Q: What does PBEsol give for GaInB2N4 in Amm2 (+1.2% [010] uniaxial strain)?
A: The average volume per atom is 9.3 Å³ per atom.

Q: What does PET-MAD-S 1.6 (machine-learned potential) give for AlGa2AuBa in I-4m2?
A: The bulk modulus B_0 is 58 GPa.

Q: What does PBEsol give for SnPtSc in P63mc (remark: doubtful)?
A: The electronic density of states near the Fermi level (within about 0.2 eV) is 0.717 states/eV per atom.

Q: What does r²SCAN+rVV10 give for Mo3S5Te in P3m1 (remark: without LO-TO splitting)?
A: The highest phonon wavenumber at q = 0 (without LO–TO splitting) is 401 cm^-1.

Q: What does PET-MAD-S 1.6 (machine-learned potential) give for AlIrHfCa in F-43m?
A: The lowest optical-branch frequency at the BZ center (negative for an imaginary mode) is 127.9 cm^-1.

Task: estimate the PBEsol result for Ag2LuYSr2Se6 in Cm.
Answer: average volume per atom 24.8 Å³ per atom

Task: estimate the PBEsol result for Rh2WMg in P4/mmm (+3% isotropic strain within the (100) plane).
Answer: average volume per atom 15.3 Å³ per atom

Q: What does PBEsol give for LiMoTa2 in P4/mmm (using the Ta2MoZn cell parameters)?
A: The ab-plane ρ × λ is 7.950 10⁻¹⁶ Ω m² and the out-of-plane (c-axis) ρλ product is 9.976 10⁻¹⁶ Ω m².

Task: estimate the PET-OMAD-S (machine-learned potential) result for Hg5Se3Te2 in C2/m.
Answer: bulk modulus B_0 55 GPa

Task: estimate the GAM result for W (tungsten) in P6/mmm.
Answer: electronic density of states near the Fermi level (within about 0.2 eV) 1.382 states/eV per atom and average electron speed at the Fermi level 3.085 10⁵ m/s

Q: What does PBEsol give for ZnO (zinc oxide)?
A: The κ_l,avg (300 K) is 48.48 W/m·K, the κ_L (⊥ c, 300 K) is 46.08 W/m·K, the lattice thermal conductivity κ_L along c at 300 K is 53.30 W/m·K and the lattice thermal conductivity (κ_xx + κ_yy + κ_zz)/3 at 300 K with one isotope per element is 53.97 W/m·K.
Experiment gives it a thermal conductivity of 54 W/(m K) (hexagonal, 300 K, mean over crystal axes), a thermal conductivity of 60 W/(m K) (wurtzite, in the basal plane) and a thermal conductivity of 54 W/(m K) (single crystal, along c, 300 K).

Q: What does SevenNet-l3i5 (machine-learned potential) give for Zr3Si in Pm-3n?
A: The average volume per atom is 19.8 Å³ per atom.

Q: What does r²SCAN give for Li4K2PSb in Pmm2?
A: The electron effective mass is 0.31 m₀.

Task: estimate the HSE06 result for Ra2SrCaBr8 in C2/m.
Answer: electron effective mass 0.31 m₀

Q: What does LDA give for CaCN2 in R-3m?
A: The calculated minimum vertical band gap is 4.160 eV.

Q: What does DD-PBE0 give for AlGaIn2P4 in Pm (-3% [010] uniaxial strain, lateral dimensions fixed)?
A: The calculated energy gap is 1.59 eV.
Experiment gives unstrained Al0.25Ga0.25In0.5P (alloy, F-43m) a band gap of 2.25 eV (disordered alloy, at direct-indirect crossover composition).

Task: estimate the PBEsol result for AlNbO4 (aluminum niobate) in F-43m.
Answer: ΔH_f -2.84 eV/atom

Task: estimate the PBEsol result for MoW2Si6 in C222.
Answer: bulk modulus B_0 231 GPa

Task: estimate the optB88-vdW result for Hf2SiGe in Amm2.
Answer: electronic density of states near the Fermi level (within about 0.2 eV) 0.299 states/eV per atom

Q: What does r²SCAN give for InSbO3 in R3m (pressurized to 4.5 GPa)?
A: The ΔV/V_0 is -5.111 %.

Task: estimate the HSE06 result for Mg5S3SeTe in Imm2 (pressurized to 0.5 GPa).
Answer: calculated energy gap 2.57 eV

Task: estimate the PET-OMat-S (machine-learned potential) result for HgCu2GeS2Te2 in Fmm2 (+0.8% isotropic strain within the (010) plane) (remark: without LO-TO splitting).
Answer: highest phonon wavenumber at q = 0 (without LO–TO splitting) 288 cm^-1

Task: estimate the r²SCAN result for InGa3AsBi3 in R3m (on the lattice of InGa3AsSb3).
Answer: mean nearest-neighbour distance 2.603 Å and mean distance d_avg of the 4 nearest atoms from the Bi site 2.707 Å

Q: What does HISS+SOC give for 1T-silicon ditelluride in P-3m1?
A: The electronic density of states near the Fermi level (within about 0.2 eV) is 0.256 states/eV per atom and the average electron speed at the Fermi level is 4.903 10⁵ m/s.